According to DFT-r2SCAN, Ca4As2ClI (#166) has an E_form of -1.82 eV atom⁻¹.
According to DFT-PBEsol, Ca3Ga2O6 (#139) has an E_form of -2.51 eV atom⁻¹.
According to BEEF-vdW, ZrTiPbO2 (Cmcm) (remark: doubtful) has an E_form of -1.90 eV atom⁻¹.
According to DFT-PBEsol, Na2TaBiO6 (#225) has an E_form of -1.85 eV atom⁻¹.
According to r²SCAN+rVV10, SrAg2SiSTe3 (#8) (remark: doubtful: it relaxed to a cell whose proportions differ from the given one's by over 8%) has an E_form of -0.66 eV atom⁻¹.
According to DFT-HSE06, Cu2GeSiAs4 (#121) has an E_form of -0.04 eV atom⁻¹.
According to RPA@r²SCAN, V2MoAu (#123) has an E_form of -0.06 eV atom⁻¹.
At the DFT-PBEsol level, Tl2BaSn2Te4 (C2/m) shows an E_form of -0.55 eV atom⁻¹.
At the DFT-PBEsol level, SrMgIn2 (Fm-3m) shows an E_form of -0.32 eV atom⁻¹.
According to r²SCAN+D3(BJ)-ATM, HfZrInN (P-3m1) has an E_form of -1.21 eV atom⁻¹.
At the r²SCAN+rVV10 level, MgGe2I6 (C2/m) shows an E_form of -0.88 eV atom⁻¹.
According to DFT (LDA), Ba2PdO4 (#65) has an E_form of -1.94 eV atom⁻¹.